Simulation summary

According to optB88-vdW//r²SCAN+rVV10, the reaction O-H* + Ru(tmm)(CO)3 → O-Ru(CO)3(tmm·H)* (Ru(tmm)(CO)3 = tricarbonyl(trimethylenemethane)ruthenium) at a full inhibitor layer of butylphosphonic acid (bound by BuPO3H2 + OH* → PC4H10O3* + H2O; 3.4 per nm²), less one molecule per cell, on a-MoO<sub>3</sub> surface (4.1 OH nm⁻²) representing the native oxide of molybdenum (1.46 nm² supercell) (remark: not checked against measurements; one patch of a glass that a learned potential made; the reference layer relaxed to a lower form) has an energy of the adsorbed products relative to the separated reactants of 0.61 eV.
According to r²SCAN+rVV10, the reaction [C5H4N]* + Mo(cht)(CO)3 → [C5H4N]Mo(cht)(CO)2* + CO (Mo(cht)(CO)3 = tricarbonyl(cycloheptatriene)molybdenum) at a full inhibitor layer of pyridine (bound by pyridine → C5H4N* + ½ H2; 4.7 per nm²) on bare W(110) (1.48 nm² cell) (remark: not checked against measurements; a spectator ligand has slipped on or left its metal) has an energy of the adsorbed products relative to the separated reactants of 1.61 eV and a reaction energy between isolated reactants and isolated products of 1.74 eV.
At the optB88-vdW//r²SCAN+rVV10 level, the reaction Mo(CO)6 → Mo(CO)5* + CO* at a full inhibitor layer of acetylacetone (enol) (bound by Hacac → C5H7O2* + ½ H2; 3.4 per nm²), less one molecule per cell, on bare TiN(100) (1.78 nm² cell) (remark: not checked against measurements) shows an energy of the adsorbed products relative to the separated reactants of -0.22 eV.
At the r²SCAN+rVV10 level, the reaction Ir(acac)3 → Ir(acac)2* + acac* (Ir(acac)3 = tris(acetylacetonato)iridium) on clean Ru(0001) surface (1.57 nm² supercell) (remark: not checked against measurements) shows an energy of the adsorbed products relative to the separated reactants, with surface annealing of -4.25 eV.